{"compound": "Be₃Zn₂MgS₆", "space_group": "Pna2₁", "method": "r2SCAN", "Young's modulus [GPa]": 111}
{"compound": "Th₃Y₄KAs₆Te₂", "space_group": "R3̄m", "method": "r2SCAN", "Young's modulus [GPa]": 99}